First-principles data

Rh2VTe2 (space group Pbam) | r2SCAN+rVV10 | interlayer sliding barrier: 0.89 meV/Å² | barrier height for layer gliding (at the higher-barrier gap where there are two): 0.89 meV/Å²
monoclinic Ru2 S3 Se1 (space group No. 4), point defect Sb_Se | the study of a defect (r2SCAN, against HSE06's band edges) | E_f(defect) at EF = (EV + EC)/2 for the most favorable chemical potentials: 1.84 eV | defect formation energy at mid-gap on the lowest-energy site under the most favorable growth conditions: 1.84 eV
cubic Ag1 C16 Si15 (space group No. 217) | r2SCAN meta-GGA | volume: 10.6 Å³/atom
monoclinic Hf1 Se4 Te1 (space group No. 10) | HSE06 hybrid DFT | computed band gap: 1.13 eV
monoclinic Nb3 Se8 W1 (space group No. 8), scheme: MBD-FI, parts: layers | HSE06+MBD-FI (on r2SCAN+rVV10's structures) | HSE06 exfoliation energy per unit area with many-body dispersion (MBD-FI): 22.65 meV/Å²
cubic Ac3 Al5 O12 (space group No. 230) | HSE06 hybrid DFT | computed band gap: 5.00 eV
orthorhombic Ga1 Rh3 Zn2 (space group No. 65) | r2SCAN meta-GGA | magnetization M: 0.00 μ_B/atom
YCuGa (space group Pnma), (101) surface | RPBE | CO adsorption energy using the revised PBE functional of Hammer, Hansen and Nørskov: -1.18 eV
tetragonal La1 Si1 Zn3(110) surface (space group No. 107) | r2SCAN meta-GGA | surface formation energy: 1.22 J/m2
La2MgSnO6 (space group P21/c) | HSE06 hybrid DFT | volume: 12.9 Å³/atom
tetragonal Hf1 Nb7 O32 Si8 (space group No. 121) | r2SCAN meta-GGA | volumetric mass density: 5.07 g/cc | E_hull (compound itself excluded from the hull): 89 meV per atom | cohesive energy per atom: 6.63 eV per atom
tetragonal Ca2 Ga1 P3 Pt7 (space group No. 119) | r2SCAN meta-GGA | magnetization M: 0.00 μ_B/atom